formula; system; method; remark; molybdenum–hydrogen bond length [angstrom]; minimum Mo–Mo bond length [angstrom]; longest Mo–Mo bond length [angstrom]; Mo–Si(ads) bond length [angstrom]
clean Mo(110); "surface Mo atom (bonded to H and 10 Mo, and to Si of the adsorbate; level with the adsorbate-free surface's top heavy atom; one of 2 alike) beside reacted SiH3Cl (split into SiH2 (on Mo), H (on Mo) and Cl (on Mo)), at a coverage of 0.89/nm²"; r2SCAN+rVV10; other products may be lower; 1.83; 2.64; 3.21; 2.47